Calculated properties

| formula | space group | case | functional | result |
|---|---|---|---|---|
| SnBeCs2Te4 | C2/c, monoclinic | temperature: 300 | r²SCAN | lattice thermal conductivity along the most conductive direction at 300 K (BTE, r2SCAN) 0.39 W m⁻¹ K⁻¹; κL (avg., isotopically pure, 300 K, r2SCAN-BTE) 0.33 W m⁻¹ K⁻¹; four-phonon contribution to the total scattering rate of heat-carrying phonons at 300 K (BTE, r2SCAN) 15.6 %; Λ at κ_cum/κL = 0.5 (r2SCAN phonon BTE, 300 K) 19.6 nm; BTE-calculated LTC along the a axis at 300 K using r2SCAN 0.38 W m⁻¹ K⁻¹; κ_lat,b (300 K, BTE, r2SCAN) 0.38 W m⁻¹ K⁻¹ |
| SnInI3 | Pnma, orthorhombic | - | HSE06 | calculated energy gap 1.54 eV |
| C49 HfSi2 | Cmcm, orthorhombic | - | r²SCAN | modulus of elasticity in shear 102 GPa; modulus of elasticity in tension 245 GPa |
| BiPrO3 | R3c, rhombohedral | - | full matrix elements in PBEsol, on HSE06's bands | μn computed using full matrix elements 12 cm²/(V s) |
| C16 FeZr2 | - | - | r²SCAN | modulus of elasticity in shear 18 GPa; modulus of elasticity in tension 52 GPa |
| CaGe2B2O6 | R-3, rhombohedral | - | HSE06 | formation enthalpy -2.23 eV per atom |
| InTbBa2Se5 | Cmc21, orthorhombic | - | r2SCAN+rVV10 | bulk elastic modulus 41 GPa |
| Mg4YKSe6 | P-3m1, trigonal | - | r²SCAN | formation enthalpy -1.65 eV per atom |
| delafossite AlCuO2 | R-3m, rhombohedral | - | HSE06 | magnetic moment 0.00 μB/atom |
| Ga2Cd2TlKRb4Se8 | Pc, monoclinic | - | Boltzmann equation in r2SCAN | wave-like tunneling fraction of the lattice thermal conductivity at 300 K calculated with r2SCAN 55 %; max/min LTC anisotropy at 300 K (DFT-r2SCAN + BTE) 1.56; r2SCAN BTE phonon thermal conductivity κph in the direction of poorest heat conduction at 300 K 0.21 W m⁻¹ K⁻¹; mean phonon Γ/ω (r2SCAN, 300 K) 5.7 %; mean κ_lat at T = 300 K obtained by solving the phonon Boltzmann equation with r2SCAN force constants 0.26 W m⁻¹ K⁻¹ |
| Ir6RuV | Pm-3m, cubic | - | r²SCAN | atomic volume 13.9 A^3/atom |
| InPCl8 | I-4 | gap: G0W0 | the Bethe-Salpeter equation (on r2SCAN's bands, from G0W0's gap) | calculated energy of the lowest optically active exciton (with Eg from G0W0) 5.67 eV |
| AlTa5Ge2 | I4/mcm, tetragonal | - | r²SCAN | atomic volume 16.7 A^3/atom |
| FeMg2LiO4 | Pmn21, orthorhombic | - | r2SCAN+U+rVV10, with HSE06's ε∞ | largest g33 over all crystal orientations 243.4 mV m/N; max. k_t² 25.1 %; largest squared coupling factor of the thickness-shear mode 32.4 %; maximum energy harvesting figure of merit e31,f²/ε 32.9 GPa |
| NaMo2O4 | P-1 | - | r2SCAN+U | calculated minimum vertical gap between the valence and conduction bands 1.33 eV |
| Ge4SiTe5 | R3m | (11-20) surface | r2SCAN+rVV10 | surface energy γ 0.48 J/m^2 |
| Zr2BO8P | I-4m2, tetragonal | - | r²SCAN | formation enthalpy -3.11 eV per atom |
| Mg6Ca3Si5 | P63/m, hexagonal | carriers: holes, per-atom: 0.1 | r²SCAN | r2SCAN-calculated critical temperature for superconductivity at a hole doping level of 0.1 per atom 9.4 K; r2SCAN superconducting transition temperature from anisotropic theory with 0.1 holes per atom 10.5 K; r2SCAN λep at a hole doping of 0.1 h⁺/atom 0.91; ω_log (r2SCAN, 0.1 holes/atom) 14.1 meV |
| BiRb2 | Pnma, orthorhombic | - | r²SCAN | bulk elastic modulus 11 GPa |
| ZnAg2GeTe4 | I-4, tetragonal | - | HSE06 | calculated minimum vertical gap between the valence and conduction bands 0.90 eV |
| TaAgLi2Te4 | P-42m, tetragonal | - | r²SCAN | atomic volume 35.2 A^3/atom |
| V4GaN3 | P63/mmc, hexagonal | - | LDA | modulus of elasticity in shear 169 GPa; modulus of elasticity in tension 424 GPa |
| AlSbO4 | I41md | - | r²SCAN | modulus of elasticity in shear 131 GPa; modulus of elasticity in tension 328 GPa |
| Re2B | P63/mmc, hexagonal | - | optB86b-vdW | magnetic moment 0.00 μB/atom |